Computed values

Mg3Sn2ZnO6 (P4mm), at 1.5 GPa | rev-vdW-DF2 | effective mass of electrons: 0.33 m₀
Cs2KInH4 (Cm) | WC | effective mass of electrons: 0.56 m₀
C9H8ClNO3 (P-1), at 3 GPa | TASK | effective mass of electrons: 3.77 m₀
MgVO3 (Cmcm), +2.4% biaxial strain in the (100) plane | r2SCAN meta-GGA | effective mass of electrons: 2.29 m₀
Pb3As2O8 (C2/m) | TM | effective mass of electrons: 0.82 m₀
C6H6S6 (P2_1/c), at 1.5 GPa | vdW-DF-cx | effective mass of electrons: 1.40 m₀
Sn2Cd4Se3Te3 (Cm) | GGA-PBEsol | effective mass of electrons: 0.32 m₀
Zn6SSe2Te3 (Pm), -1.5% biaxial strain in the (001) plane | GGA-PBEsol | effective mass of electrons: 0.10 m₀